{"compound": "rhombohedral In3Al2AsSb4", "space_group": "#160", "system": "(0001) in-plane biaxial strain of -1%", "method": "SevenNet-l3i5 (machine-learned potential)", "volume [Å³/atom]": 32.2}
{"compound": "hexagonal Sr2PdAl2Ga", "space_group": "#187", "method": "r2SCAN", "density of states within about 0.4 eV of the Fermi level [states/eV per atom]": 0.568, "highest zone-centre vibration of the computed cell [cm⁻¹]": 295.0, "energy of mixing from Sr2PdGa3 and Sr2PdAl3 in the P-6m2 structure [meV/atom]": -31.17}
{"compound": "trigonal LuHfSbO6", "space_group": "#149", "system": "same cell size and shape as LaHfSbO6", "method": "DD-r2SCANH+SOC", "computed band gap [eV]": 5.75}
{"compound": "rhombohedral LaNi2Mg", "space_group": "#166", "method": "HSE12s+SOC", "density of states within about 0.2 eV of the Fermi level [states/eV per atom]": 0.460, "mean Fermi velocity [10⁵ m/s]": 5.077}
{"compound": "MgHgSe2", "space_group": "P3m1", "method": "PBEsol+D3(BJ)", "remark": "doubtful: it includes the strain energy of another functional's geometry", "formation energy [eV/atom]": -0.63}
{"compound": "orthorhombic BaSrCa2O4", "space_group": "#65", "method": "SCAN+rVV10", "volume [Å³/atom]": 16.6}
{"compound": "monoclinic Al4Ga4P3As4Sb", "space_group": "#6", "method": "r2SCAN", "computed band gap [eV]": 0.88}
{"compound": "tetragonal ZrAlC", "space_group": "#129", "method": "PET-MAD-S 1.6 (machine-learned potential)", "formation energy [eV/atom]": -0.74}
{"compound": "trigonal BaIrSiO6", "space_group": "#149", "system": "uniaxial [11-20] strain of +2%", "method": "PBEsol", "remark": "doubtful", "volume [Å³/atom]": 13.7}
{"compound": "H4NI", "space_group": "P4/nmm", "experiment": "H4NI (Fm-3m): formation enthalpy = -201.4 kJ/mol (298 K)", "method": "LAK", "remark": "doubtful: it includes the strain energy of another functional's geometry", "formation energy [eV/atom]": -0.54}
{"compound": "monoclinic PbO2", "space_group": "#12", "method": "PBEsol", "density of states within about 0.4 eV of the Fermi level [states/eV per atom]": 0.363}
{"compound": "monoclinic Mg2TeS", "space_group": "#8", "method": "PBEsol", "mean electronic relative permittivity": 5.085, "long-wavelength refractive index (mean over directions)": 2.255}
{"compound": "HfCuSn", "space_group": "P63mc", "method": "PBEsol", "volume [Å³/atom]": 17.9}
{"compound": "monoclinic Ti2NbC", "space_group": "#12", "method": "rev-vdW-DF2", "density of states within about 0.2 eV of the Fermi level [states/eV per atom]": 0.844, "mean Fermi velocity [10⁵ m/s]": 3.094}
{"compound": "trigonal B4N2PAs", "space_group": "#156", "system": "shear strain of +1.5% between the [11-20] and [0001] directions", "method": "r2SCAN", "remark": "without LO-TO splitting", "highest zone-center phonon [cm-1]": 1003}
{"compound": "tetragonal AgYS2", "space_group": "#141", "method": "HSE06", "computed smallest direct gap [eV]": 3.475, "hole mass (harmonic mean over directions) [m_e]": 0.462}
{"compound": "rhombohedral GaAlP2", "space_group": "#166", "system": "(0001) in-plane biaxial strain of +2%", "method": "PBEsol", "lattice constant a [Å]": 3.914, "lattice constant c [Å]": 38.43, "density [g/cm³]": 3.101, "mean distance to the nearest neighbour [Å]": 2.314, "shortest distance from Al to its first shell of neighbours [Å]": 2.410, "longest distance from Al to its first shell of neighbours [Å]": 2.592}
{"compound": "hexagonal TiPtSi", "space_group": "#186", "method": "PET-OMAD-S (machine-learned potential)", "formation energy [eV/atom]": -0.97}
{"compound": "Rh4IrAl5", "space_group": "P4/mmm", "method": "PET-OMat-S (machine-learned potential)", "shear modulus (Hill average) [GPa]": 95.48, "Young's modulus (Hill average) [GPa]": 246.5, "elastic constant C11 [GPa]": 300.6, "elastic constant C12 [GPa]": 144.7, "elastic constant C13 [GPa]": 146.1, "elastic constant C33 [GPa]": 294.2}
{"compound": "tetragonal Na2Mg2PSb", "space_group": "#99", "method": "TPSS", "volume [Å³/atom]": 24.7}
{"compound": "DyAg3Ga2", "space_group": "P6/mmm", "method": "HSE06", "computed band gap [eV]": 0.00}
{"compound": "monoclinic Cd3In2GaP3Se3", "space_group": "#8", "system": "(010) plane strained biaxially by +1.6%, remaining dimensions unchanged", "method": "HSE06", "computed smallest direct gap [eV]": 1.202, "energy relative to the unstrained cell [meV/atom]": 5.909, "mean in-plane stress, positive in tension [GPa]": 2.189}
{"compound": "YV2Al4", "space_group": "I4/mmm", "method": "PBEsol+DMFT", "largest lasting moment of a d shell in the paramagnet [μB]": 0.398, "largest instantaneous moment of a d shell [μB]": 1.987, "mass enhancement of the quasiparticles": 1.343}
{"compound": "rhombohedral Si5C3", "space_group": "#160", "system": "uniaxial [0001] strain of -1%", "method": "Tersoff (force field)", "remark": "without LO-TO splitting", "highest zone-center phonon [cm-1]": 1189}
{"compound": "monoclinic InCu2Ga3O6", "space_group": "#12", "method": "LDA", "remark": "doubtful: it includes the strain energy of another functional's geometry", "formation energy [eV/atom]": -1.59}
{"compound": "Zr4O", "space_group": "Pm-3m", "method": "PBEsol", "density of states within about 0.2 eV of the Fermi level [states/eV per atom]": 0.735}
{"compound": "orthorhombic Ti2WAl9", "space_group": "#69", "method": "PET-OMat-S (machine-learned potential)", "bulk modulus [GPa]": 121}
{"compound": "trigonal Cs2YLuS4", "space_group": "#164", "system": "same cell size and shape as Cs2LaLuS4", "method": "HSE06", "computed smallest direct gap [eV]": 3.872}
{"compound": "orthorhombic ScGaAlN3", "space_group": "#44", "system": "under an applied pressure of 7.5 GPa", "method": "PBEsol", "lowest optical phonon at the zone centre (negative if imaginary) [cm⁻¹]": 177.5, "mean lattice thermal conductivity at 300 K [W/(m K)]": 12.40, "mean lattice thermal conductivity at 300 K with a single isotope of each element [W/(m K)]": 12.44}
{"compound": "orthorhombic In2AlBN4", "space_group": "#38", "method": "PET-OMAD-S (machine-learned potential)", "formation energy [eV/atom]": -0.36}
{"compound": "monoclinic NaAgF2", "space_group": "#11", "method": "optB86b-vdW", "remark": "doubtful", "hole mass (harmonic mean over directions) [m_e]": 2.826}
{"compound": "Au4SiP", "space_group": "R-3m", "method": "PBEsol", "resistivity at 300 K [μΩ cm]": 24.0}